According to AM05, a neutral gold vacancy in AuCu2SiS4 (I-42m, #121) (32-atom supercell, elemental reference states) (remark: doubtful: it includes the strain energy of another functional's geometry) has an E_form of 0.26 eV.